Computed values

## Si dangling bond (backed by three Si) with added F near the interface of nitrided SiO2 on Si(001), 1.4 Å on the silicon side of interface no. 1
HSE06 results
remark: one site in one model; the site was built around H, so may be tight; a lower structure may be missing; not checked against measurements
binding energy (positive if bound) relative to interstitial F 8.7 Å into the Si (Fermi level at the VBM of Si): 2.48 eV
binding energy (positive if bound) relative to interstitial F 8.7 Å into the Si (Fermi level at mid-gap of Si): 3.04 eV
binding energy (positive if bound) relative to interstitial F 8.7 Å into the Si (Fermi level at the CBM of Si): 2.70 eV